Computed values

With r2SCAN (VASP, relaxed), we obtain for wide sample 3 of the contact of amorphous Ti<sub>0.50</sub>(Si,Ge)0.50 on Si<sub>0.5</sub>Ge<sub>0.5</sub> with Ge replaced by Ga at plane 5, site 8 (1 Ge and 3 Si neighbours) an impurity segregation energy from the bulk of -0.191 eV, an electron injection barrier shift of 0.371 eV and a ΔV on dopant incorporation of -0.644 Å3. With HSE06 + SOC, we obtain for Ga for Si in plane 3 (site 1, with 2 Ge and 2 Si as neighbours) at a contact of amorphous Ni0.50(Si,Ge)0.50 on Si0.5Ge0.5, sample 1 an impurity segregation energy from the bulk of -0.405 eV and an electron injection barrier shift of 0.425 eV. With r2SCAN (VASP, relaxed), we obtain for sample 17 of the contact of amorphous Ti<sub>0.50</sub>Si<sub>0.50</sub> on silicon with Si replaced by Sb at plane 4, site 1 (4 Si neighbours) an impurity segregation energy from the bulk of -0.322 eV, an electron injection barrier shift of -0.634 eV and a ΔV on dopant incorporation of 8.19 Å3. With r2SCAN (VASP, relaxed), we obtain for sample 14 of the contact of amorphous Ti<sub>0.50</sub>Si<sub>0.50</sub> on silicon with Si replaced by B at plane 4, site 4 (4 Si neighbours) an impurity segregation energy from the bulk of -0.519 eV, an electron injection barrier shift of 0.521 eV and a ΔV on dopant incorporation of -10.9 Å3. Calculations on a-Ti<sub>0.50</sub>(Si,Ge)0.50/Si<sub>0.5</sub>Ge<sub>0.5</sub> interface model 7 with S_Ge in plane 1 (site 3, first shell of 2 Ge and 2 Si) with PET-MAD (a learned potential, unrelaxed) yield an impurity segregation energy from the bulk of -0.586 eV. With r2SCAN (VASP, relaxed), we obtain for the B dopant occupying Si site 2 in the film of an a-Ti<sub>0.33</sub>(Si,Ge)0.67-on-Si<sub>0.5</sub>Ge<sub>0.5</sub> contact (coordination 2 Ti + 3 Ge + 1 Si, sample 3) an impurity segregation energy from the bulk of -0.253 eV, an electron injection barrier shift of 0.134 eV and a ΔV on dopant incorporation of -9.35 Å3. Calculations on substitutional Se on Si site 15, coordinated by 7 Ti and 1 Si, on the film side of the interface between Si and amorphous Ti<sub>0.50</sub>Si<sub>0.50</sub> (wide sample 6) with PET-MAD (a learned potential, unrelaxed) yield an impurity segregation energy from the bulk of -1.88 eV. Calculations on As for Si in plane 1 (site 1, with 3 Ti and 3 Si as neighbours) at a contact of amorphous Ti0.50Si0.50 on Si, sample 11 with r2SCAN (VASP, relaxed, force limit: 0.01) yield an impurity segregation energy from the bulk of -0.848 eV, an electron injection barrier shift of -0.00619 eV and a ΔV on dopant incorporation of 0.156 Å3.